Cs2HgPbSe4 (I-4) | PBEsol | volume 36.1 Å^3/atom